| Compound | Symmetry | Functional | Result |
|---|---|---|---|
| NiPd2I6 | C2/m | r2SCAN+U+rVV10 | average Bader charge of Ni 0.75 e; average Bader charge of Pd 0.19 e; average Bader charge of I -0.19 e |
| ZrTiC | Pmmn | r2SCAN | average Bader charge of Zr 0.78 e; average Bader charge of Ti 1.44 e; average Bader charge of C -2.22 e |
| KCd5Cl11 | C2/m | r2SCAN+rVV10 | average Bader charge of K 0.89 e; average Bader charge of Cd 1.21 e; average Bader charge of Cl -0.63 e |
| TiVWAl | F-43m | r2SCAN | average Bader charge of Ti 1.12 e; average Bader charge of V 0.53 e; average Bader charge of W -1.70 e; average Bader charge of Al 0.05 e |
| ZrTi5Ir6 | Immm | r2SCAN | average Bader charge of Zr 1.54 e; average Bader charge of Ti 1.53 e; average Bader charge of Ir -1.53 e |
| Sc5GeSe5 | C2/m | r2SCAN | average Bader charge of Sc 1.70 e; average Bader charge of Ge -1.88 e; average Bader charge of Se -1.32 e |
| Tl3Fe2PaO6 | P-3m1 | r2SCAN+U | average Bader charge of Tl 0.67 e; average Bader charge of Fe 1.33 e; average Bader charge of Pa 2.97 e; average Bader charge of O -1.28 e |
| DyCu2Ge2 | I4/mmm | r2SCAN | average Bader charge of Dy 1.62 e; average Bader charge of Cu -0.15 e; average Bader charge of Ge -0.66 e |
| V2PdPt3 | Pmm2 | r2SCAN | average Bader charge of V 1.27 e; average Bader charge of Pd -0.40 e; average Bader charge of Pt -0.71 e |
| Li2HgCl4 | P-42m | r2SCAN+rVV10 | average Bader charge of Li 0.90 e; average Bader charge of Hg 0.89 e; average Bader charge of Cl -0.67 e |
| Mg2ZnGa | P4/mmm | r2SCAN | average Bader charge of Mg 1.52 e; average Bader charge of Zn -1.35 e; average Bader charge of Ga -1.68 e |
| Sr4Hf3ZrO12 | P-1 | r2SCAN | average Bader charge of Sr 1.62 e; average Bader charge of Hf 2.68 e; average Bader charge of Zr 2.65 e; average Bader charge of O -1.43 e |
| PdPtSn2 | P21/m | r2SCAN | average Bader charge of Pd -0.59 e; average Bader charge of Pt -0.96 e; average Bader charge of Sn 0.78 e |
| LaAg2GaGe | P4/nmm | r2SCAN | average Bader charge of La 1.58 e; average Bader charge of Ag -0.53 e; average Bader charge of Ga 0.01 e; average Bader charge of Ge -0.53 e |
| Ag3ZnCr8Se16 | R3m | r2SCAN | average Bader charge of Ag 0.37 e; average Bader charge of Zn 0.84 e; average Bader charge of Cr 1.25 e; average Bader charge of Se -0.75 e |
| YCuP2 | P4/nmm | r2SCAN | average Bader charge of Y 1.78 e; average Bader charge of Cu 0.19 e; average Bader charge of P -0.99 e |
| EuNpO4(OH)·H2O | P-1 | r2SCAN | average Bader charge of Eu 2.13 e; average Bader charge of Np 2.84 e; average Bader charge of O -1.14 e; average Bader charge of H 0.62 e |
| C24H24MnN2O8 | P-1 | r2SCAN+rVV10 | average Bader charge of N -1.36 e; average Bader charge of H 0.26 e; average Bader charge of Mn 1.58 e; average Bader charge of C 0.22 e; average Bader charge of O -1.28 e |
| La2Zn7In | P-4m2 | r2SCAN | average Bader charge of La 1.50 e; average Bader charge of Zn -0.39 e; average Bader charge of In -0.26 e |
| Cs5BaBr6 | C2/m | r2SCAN+rVV10 | average Bader charge of Cs 0.77 e; average Bader charge of Ba 1.47 e; average Bader charge of Br -0.88 e |
| CaMgRh | Pnma | r2SCAN | average Bader charge of Ca 1.29 e; average Bader charge of Mg 1.37 e; average Bader charge of Rh -2.67 e |
| Ca4Ni3(CN)2C | C2/m | r2SCAN | average Bader charge of Ca 1.40 e; average Bader charge of Ni -0.21 e; average Bader charge of C -0.49 e; average Bader charge of N -1.75 e |
| FrCm(SeO4)2 | P-3 | r2SCAN | average Bader charge of Fr 0.94 e; mean net Bader charge per curium atom 2.30 e; average Bader charge of Se 3.00 e; average Bader charge of O -1.16 e |
| Sc2Pt3Si2 | Pbam | r2SCAN | average Bader charge of Sc 1.68 e; average Bader charge of Pt -1.53 e; average Bader charge of Si 0.62 e |
| Sr2Au3ZnSb4 | P-4m2 | r2SCAN+rVV10 | average Bader charge of Sr 1.48 e; average Bader charge of Au -0.84 e; average Bader charge of Zn 0.23 e; average Bader charge of Sb -0.17 e |
| Fr2SnCl6 | Fm-3m | r2SCAN+rVV10 | average Bader charge of Fr 0.89 e; average Bader charge of Sn 2.13 e; average Bader charge of Cl -0.65 e |
| Cs2AuPS4 | Pbcm | r2SCAN+rVV10 | average Bader charge of Cs 0.83 e; average Bader charge of Au 0.07 e; average Bader charge of P 1.59 e; average Bader charge of S -0.83 e |
| Au2F5 | C2/c | r2SCAN | average Bader charge of Au 1.39 e; average Bader charge of F -0.55 e |
| BaMgCu2Si2 | P-3m1 | r2SCAN | average Bader charge of Ba 1.19 e; average Bader charge of Mg 1.62 e; average Bader charge of Cu -0.58 e; average Bader charge of Si -0.82 e |
| Ti6Pd5Au | Immm | r2SCAN | average Bader charge of Ti 1.26 e; average Bader charge of Pd -1.21 e; average Bader charge of Au -1.47 e |
| Na2LaPuSe4 | P2/m | r2SCAN+rVV10 | average Bader charge of Na 0.86 e; average Bader charge of La 1.83 e; average Bader charge of Pu 1.74 e; average Bader charge of Se -1.32 e |
| beta-Pb3(PO4)2 | R-3m | r2SCAN+rVV10 | average Bader charge of Pb 1.53 e; average Bader charge of P 3.85 e; average Bader charge of O -1.54 e |